First-principles data

Si, (O_{i}–Te_{Si}) defect complex, net spin 1 μB at charge +1 and 0 μB at charge 0 | r²SCAN (remark: depends on the cell's size; such barriers missed their lab check, and real ones can be far lower) | Marcus capture barrier (electron capture at charge +1): 0.12 eV